Calculated properties

crystal	symmetry	theory	formation enthalpy [eV/atom]	expt.
Ta$_{2}$Ba$_{3}$O$_{8}$	R$\bar{3}$m	r²SCAN	-3.2	-
NaLiSi2O5·2H2O	C2/c	r²SCAN	-2.1	-
CdCaGe	P$\bar{6}$2m	r²SCAN	-0.6	-
W$_{3}$VSe$_{8}$	P$\bar{6}$m2	r²SCAN+rVV10	-0.7	-
BiScO$_{3}$ (bismuth scandate)	R3c	r²SCAN	-2.5	-
LiGaW2O8	P2/c	r²SCAN	-2.3	-
LuLiCs$_{2}$Cl$_{6}$	Fm$\bar{3}$m	r²SCAN+rVV10	-2.5	-
ordered Sr$_{0.75}$Ca$_{0.25}$O	Pm$\bar{3}$m	r²SCAN	-3.0	-
AgBSe$_{2}$	C2/c	r²SCAN+rVV10	-0.1	-
fluorite-type scandium dihydride	Fm$\bar{3}$m	r²SCAN	-0.7	formation enthalpy -200 kJ/mol
AgAlTe2	Pmn21	r²SCAN+rVV10	-0.3	-
LiPr$_{2}$C$_{2}$N$_{4}$F$_{3}$	C2/c	r²SCAN	-2.1	-
β-tin(II) fluoride	-	r²SCAN	-2.4	SnF2 (C2/c): formation enthalpy -648.5 kJ/mol, or -2.24 eV/atom (298.15 K)
LaH$_{3}$ (lanthanum trihydride)	Fm$\bar{3}$m	r²SCAN	-0.7	-
VNaRb$_{2}$F$_{6}$	R$\bar{3}$m	r²SCAN+U	-3.2	-
filled skutterudite UFe4P12	-	r²SCAN	-0.5	-
K3LuSb2	Ibam	r²SCAN+rVV10	-0.8	-
U$_{3}$CaK$_{4}$O$_{12}$	Im$\bar{3}$m	r²SCAN	-3.1	-
normal spinel magnesium orthotitanate	-	r²SCAN	-3.2	formation enthalpy -2164 kJ/mol (298 K)
BaMoO$_{4}$ (barium molybdate)	Pnma	r²SCAN	-2.7	BaMoO4 (I41/a): formation enthalpy -373.8 kcal/mol (298 K)
V$_{2}$ScK$_{3}$O$_{8}$	P$\bar{3}$m1	r²SCAN	-2.8	-
IrAuF$_{6}$	P$\bar{1}$	r²SCAN	-1.4	-
VTa$_{2}$Sr$_{3}$O$_{9}$	P$\bar{3}$m1	r²SCAN+U	-3.3	-
WV$_{2}$SnO$_{8}$	Cmmm	r²SCAN+U	-2.2	-
Nb$_{3}$N$_{2}$	R$\bar{3}$c	r²SCAN	-1.1	-
ordered Sr$_{0.5}$Ca$_{0.5}$As	P$\bar{6}$2m	r²SCAN+rVV10	-1.3	-
ordered Mg$_{0.125}$Cd$_{0.875}$O	P3m1	r²SCAN	-1.4	-
Tl$_{2}$CrO$_{4}$ (thallous chromate)	C2/m	r²SCAN	-1.5	Tl2CrO4 (Pnma): formation enthalpy -225.8 kcal/mol, or -1.399 eV/atom (298 K)
CdAl4Sb4S	R3m	r²SCAN+rVV10	-0.4	-
NbIr$_{3}$Ba$_{4}$O$_{12}$	R$\bar{3}$m	r²SCAN	-2.2	-
BaSi$_{7}$N$_{10}$	Pc	r²SCAN	-1.3	-
gunningite (ZnSO$_{4}$·H$_{2}$O)	-	r²SCAN	-1.4	formation enthalpy -1301.5 kJ/mol for ZnSO4(H2O), or -1.4988 eV/atom (298 K)